Calculated properties

WC run on disilicon carbide (I-4m2, tetragonal), (100) surface plane, 9.7 Å film (remark: doubtful: the k-mesh, or the interpolation on it, may be too coarse) finished: WF = 4.60 eV
MVS run on GdAl3C3 (P6_3/mmc, hexagonal), neutral carbon-on-aluminum antisite (C_Al) (3-fold site), 42-atom cell finished: density of states within about 0.4 eV of the Fermi energy = 0.070 states/eV per atom, spin polarization around the Fermi energy = 28.42 %, net magnetic moment of the simulation cell (spin only) = 42.73 μB, largest atomic spin magnetic moment = 6.806 μB
LDA run on Ba2PdPH (P21/m), (100) surface, 13.0 Å film (remark: doubtful: it includes the strain energy of another functional's geometry) finished: surface energy σ = 0.29 J/m^2
HSE run on SrRuFeO6 (P312, trigonal), (11-20) surface plane, 10.1 Å film finished: largest atomic spin magnetic moment = 3.017 μB
GGA-PBEsol run on Ruddlesden–Popper Sr3Ti2O7, cadmium-on-titanium substitution (Cd_Ti), 1 in 8 (remark: doubtful: the moment doesn't fit the electron count, so bands are partly filled on this k-mesh) finished: net magnetic moment of the simulation cell (spin only) = 0.667 μB, largest atomic spin magnetic moment = 0.194 μB
rVV10 run on TiMo3Se8 (P-6m2), neutral Ti interstitial, 36-atom cell, from the pure elements (remark: doubtful: the cells may differ in a second way, such as a distortion that only some of them made, so their differences needn't come from the stated change) finished: defect formation enthalpy ΔH_f = -0.38 eV
optB88-vdW run on Au4Ag3Al (P4/mmm), (110) surface, 4.2 Å film finished: WF = 5.00 eV
LDA run on Sc4CP2 (Pbam, orthorhombic), (010) surface plane, 5.2 Å film finished: density of states within about 0.2 eV of the Fermi energy = 1.115 states/eV per atom
r2SCAN+SOC run on CaPd2Sb (Pnma, orthorhombic), tantalum-on-calcium substitution (Ta_Ca), 1 in 8 finished: density of states within about 0.4 eV of the Fermi energy = 0.322 states/eV per atom
r²SCAN run on Mg2RuIn (P6_3/mmc, hexagonal), (0001) surface plane, 8.3 Å film finished: mean nearest-neighbour (NN) spacing = 2.723 angstrom, extent of the slab's atomic coordinates along the surface normal = 6.894 angstrom, min. internuclear distance = 2.668 angstrom
GGA-PBEsol run on GdPtP (P-6m2, hexagonal), (11-20) surface plane, 6.2 Å film finished: magnetic moment = 2.33 μB/atom
r²SCAN run on CaRuNiSi2 (I-4m2, tetragonal), (100) surface plane, 4.0 Å film finished: surface energy σ = 1.79 J/m^2
r²SCAN run on Hg2InSe (C2/m, monoclinic), (010) surface plane, 10.2 Å film (remark: doubtful: it includes the strain energy of another functional's geometry) finished: surface energy σ = 0.31 J/m^2
r2SCAN+D3(BJ) run on Hf3TaS2Se6 (P2/m, monoclinic) finished: a = 8.804 angstrom, unit-cell edge length b = 3.642 angstrom, c = 8.841 angstrom, ρ = 7.350 g/cm³, mean nearest-neighbour (NN) spacing = 2.582 angstrom, ∠(a, c) of the conventional cell = 91.59 deg
HSEsol run on TaW3N4 (Pmm2, orthorhombic), tin-on-tungsten substitution (Sn_W) (site 2 of 3), 1 in 12 finished: density of states within about 0.4 eV of the Fermi energy = 0.230 states/eV per atom
LDA run on ordered GeSe0.5Te0.5 (Pmc2_1, orthorhombic), free-standing 2D crystal, 2 layers (remark: doubtful: the cells may differ in a second way, such as a distortion that only some of them made, so their differences needn't come from the stated change) finished: electron affinity (EA) = 4.04 eV
AM05 run on In4P3Sb (P1), neutral In vacancy (site 3 of 4), 32-atom cell finished: calculated E_gap (HOMO-LUMO) = 0.000 eV
GGA-PBEsol run on CaRu2GeAs (I4mm, tetragonal), (100) surface plane, 8.4 Å film finished: WF = 4.28 eV
LDA run on WPd4 (I4/m, tetragonal), (001) surface plane, 7.6 Å film (remark: doubtful: it includes the strain energy of another functional's geometry) finished: surface energy σ = 2.64 J/m^2
r²SCAN run on Pt2Cu5Zn (Pbam, orthorhombic), neutral zinc vacancy (V_Zn), 32-atom cell finished: density of states within about 0.4 eV of the Fermi energy = 0.314 states/eV per atom
HSE run on Sc4NS (C2/m, monoclinic), chlorine-on-nitrogen substitution (Cl_N), 1 in 6 finished: density of states within about 0.4 eV of the Fermi energy = 0.503 states/eV per atom
r2SCAN+SOC run on VCrFeSi (F-43m) (remark: doubtful) finished: density of states within about 0.2 eV of the Fermi energy = 0.504 states/eV per atom, largest atomic spin magnetic moment = 1.134 μB, highest atom-resolved orbital moment m_L in absolute value = 0.023 μB
HSE run on cubic Laves phase YCo2 finished: density of states within about 0.4 eV of the Fermi energy = 0.451 states/eV per atom, spin polarization around the Fermi energy = -51.10 %, largest atomic spin magnetic moment = 1.462 μB
r2SCAN+rVV10 run on ordered In0.125Ga0.375Al0.5P (R3m, rhombohedral), neutral gallium-on-aluminum antisite (Ga_Al) (site 2 of 4), 48-atom cell, from the pure elements finished: defect formation enthalpy ΔH_f = 0.44 eV